DFT results

Crystal & Symmetry & Case & Method & Average outward breathing displacement of the defect's nearest neighbours [Å] & Maximum host-atom displacement [Å] \\
\hline
ordered InP$_{0.5}$As$_{0.5}$ & Pm, No. 6 & neutral As vacancy (site 1 of 3), 24-atom simulation cell & r²SCAN & -0.182 & 0.549 \\
Zr$_3$RhCu$_2$Al$_3$ & P31m, No. 157 & neutral Zr vacancy, 27-atom simulation cell & r²SCAN & -0.004 & 0.180 \\
HgB$_2$C$_8$N$_8$ & P-3m1, No. 164 & neutral B vacancy, 38-atom simulation cell & r²SCAN+D3(BJ) & -0.450 & 1.623 \\
MgLa14Bi & P4/mmm & neutral La vacancy (site 3 of 5), 32-atom cell & r²SCAN & -0.075 & 0.164 \\
Fe$_3$Co$_4$Ga & P4/mmm, No. 123 & neutral antisite Ga on the Co sublattice, 32-atom simulation cell & r²SCAN & 0.024 & 0.089 \\
Sb4SeTe5 & Cm & neutral Te vacancy (site 2 of 5), 30-atom cell & HSE06+D3 & -0.033 & 0.389 \\
ZrCu$_4$Zn & F-43m, No. 216 & neutral Cu vacancy, 24-atom simulation cell & r²SCAN & -0.070 & 0.080 \\
ordered Ga$_{0.25}$Al$_{0.75}$P$_{0.5}$As$_{0.5}$ & Cmm2, No. 35 & neutral antisite P on the As sublattice, 32-atom simulation cell & r²SCAN & -0.059 & 0.060 \\
ScCuB & Cmcm, No. 63 & neutral B vacancy, 30-atom simulation cell & r²SCAN & 0.206 & 0.207 \\
Pt7Ag5 & P2/m & neutral Pt vacancy (next to 7 Ag and 5 Pt), 24-atom cell & r²SCAN & -0.037 & 0.127 \\
Sn$_2$Ge$_3$Si$_7$ & Pm, No. 6 & neutral antisite Si on the Sn sublattice (next to 4 Si), 24-atom simulation cell & r²SCAN & -0.171 & 0.186 \\
Ba$_2$PdAu$_3$Ga$_4$ & P-4m2, No. 115 & neutral Ga vacancy (site 2 of 3), 30-atom simulation cell & r²SCAN & 0.095 & 0.173 \\